NiVO$_4$ (C2/m, monoclinic), under uniaxial strain of -1.5% in the [010] direction; r²SCAN; density of states within about 0.4 eV of the Fermi level: 0.190 states/eV per atom; spin polarisation near the Fermi level: 91.21 %; largest spin moment on one atom: 0.908 μB; energy relative to the unstrained cell: 1.351 meV/atom; uniaxial stress, positive in tension: -3.331 GPa
NaZrPO$_5$ (C2/c, monoclinic); SevenNet-0+D3(BJ) (machine-learned potential); volume: 12.9 Å³ per atom
ordered Hf$_{0.5}$Zr$_{0.5}$SSe (Pm, monoclinic); HSE06 (remark: doubtful: it includes the strain energy of another functional's geometry); energy relative to the Cm order: 0.005 meV/atom
TiTa2NbO8 (C222); AM05; density of states within about 0.4 eV of the Fermi level: 0.387 states/eV per atom
Li2NiBr5 (Cm), -1.6% biaxial strain in the (010) plane; HSE06; largest spin moment on one atom: 0.982 μB
Sn$_2$MnReO$_6$ (Fm$\bar{3}$m, cubic); PBEsol (remark: doubtful); density: 8.011 g/cm³; mean distance to the nearest neighbour: 2.113 Å; lattice constant a: 7.810 Å; mean distance from the Sn site to its 12 nearest neighbours: 2.761 Å
beta-gallium(II) sulfide (P6$_3$/mmc, hexagonal), applied [11$\bar{2}$0]–[1$\bar{1}$00] shear of +6.75%; LC-ωPBE; calculated band gap: 6.82 eV [lab value: unstrained GaS (hexagonal, P63/mmc): band gap = 2.59 eV (indirect)]
AuLi$_2$ (Immm, orthorhombic); r²SCAN; volume: 15.0 Å³ per atom
PdAuCu$_2$In$_8$ (I4/mmm, tetragonal); PET-OMat-S (machine-learned potential); volume: 22.7 Å³ per atom
InGa$_6$P$_3$As$_4$ (R3m, rhombohedral), +3% (0001) biaxial strain; PET-OMAD-S+D3(BJ) (machine-learned potential); energy relative to the unstrained cell: 17.95 meV/atom; mean in-plane stress, positive in tension: 4.271 GPa
YFeB (P4/nmm, tetragonal), +3% (001) biaxial strain; MS1 (remark: doubtful); volume: 16.2 Å³ per atom
C$_3$H$_3$BrN$_2$O$_3$ (P2$_1$/m, monoclinic), under an applied pressure of 4 GPa; r²SCAN+rVV10; calculated band gap: 2.93 eV
LiAuCl2 (R-3m); SevenNet-0 (machine-learned potential); lowest optical phonon at the zone centre (negative if imaginary): 72.06 cm⁻¹
LuZrInAl (P4mm); PET-OMAD-S (machine-learned potential) (remark: without LO-TO splitting); highest zone-center phonon frequency: 282 cm⁻¹
LaZrN$_2$ (R$\bar{3}$m, rhombohedral), +1.5% (0001) biaxial strain; rev-vdW-DF2; volume: 14.8 Å³ per atom
Ta$_8$Pt (I4/mmm, tetragonal); PET-MAD-S 1.6 (machine-learned potential); shear modulus (Hill average): 53.63 GPa; Young's modulus (Hill average): 144.2 GPa; elastic constant C11: 207.3 GPa; elastic constant C12: 135.9 GPa; elastic constant C13: 122.5 GPa; elastic constant C33: 210.5 GPa
FeCo$_3$B$_4$ (Pm, monoclinic); PBEsol; calculated band gap: 0.00 eV
NiCo$_2$TiO$_6$ (R3, rhombohedral); r²SCAN (remark: doubtful: the cells may be in different spin or electronic states, so their differences needn't come from the stated change); calculated band gap: 0.00 eV
V5Pd2 (I4/mmm); r²SCAN; density: 8.050 g/cm³; mean distance to the nearest neighbour: 2.574 Å; lattice constant a: 2.985 Å; lattice constant c: 21.65 Å; mean distance from the V site to its first shell of neighbours: 2.740 Å
LiHfRhPb (F-43m); optB88-vdW; volume: 17.8 Å³ per atom
In$_5$Ga$_2$PSb$_6$ (R3m, rhombohedral), +2% (0001) biaxial strain, out-of-plane dimension fixed; vdW-DF2; energy relative to the unstrained cell: 6.256 meV/atom; mean in-plane stress, positive in tension: 1.334 GPa
Ca2ScO3F (P4/nmm); DD-r²SCANH; calculated band gap: 6.56 eV
Hf$_3$CN$_2$ (C2/m, monoclinic); PBEsol; volume: 11.6 Å³ per atom
YRh3B2 (P6/mmm); PBEsol; density of states within about 0.2 eV of the Fermi level: 0.385 states/eV per atom; shear modulus (Hill average): 119.8 GPa; Young's modulus (Hill average): 306.6 GPa; elastic constant C11: 414.3 GPa; elastic constant C12: 120.1 GPa; elastic constant C13: 169.2 GPa